Within r²SCAN, CaAgN (P4/mmm) is found to have a density ρ of 5.23 g/cc, an E$_{coh}$ of 3.60 eV atom⁻¹ and a Fermi-level density of states of 0.205 per eV per atom.
Within r2SCAN+rVV10, CsPb$_{2}$CoO$_{6}$ (P$\bar{3}$1m) is found to have a magnetic moment of 0.00 μB/atom.